DFT results

According to LDA+U, the (11-20) surface of delafossite CuInO2 (R-3m) (5.0 Å film) has an ionization potential of 5.23 eV.
According to PBE, the neutral v(Si) defect in ordered Ge0.5Si0.5O2 (P2/c) (24-atom supercell, elemental reference states) has a defect formation enthalpy ΔH_f of 13.40 eV.
At the SevenNet-0 (machine-learned potential) level, a β-silicon carbide(110) slab (film thickness: 12.3 Å, termination: H) shows an E_surf with the bulk solid and H2 molecules as reference states of -0.223 J/m2.
At the LDA level, a nanosheet of ordered W0.5Mo0.5O3 (Pm) (2-layer slab) (remark: doubtful) shows an electron affinity χ of 7.33 eV.
At the PET-OMat-S (machine-learned potential) level, a Co2NiAl(100) slab (I4/mmm) (d_slab = 7.1 Å) shows a surface energy of 2.26 J/m2.
According to rev-vdW-DF2, a neutral S-on-Ga antisite (next to 1 Ga and 3 Se) in Ga2SeS (P-6m2) (32-atom cell) has a theoretical electronic gap between occupied and empty levels of 0.232 eV.
At the PBE level, a neutral N vacancy (site 2 of 2) in delta-MoN (P63mc) (32-atom cell, N-rich) shows a defect formation enthalpy ΔH_f of 1.72 eV.
According to rev-vdW-DF2, a RuIr(001) slab (Pmmn) (d_slab = 19.0 Å) has a WF of 5.08 eV.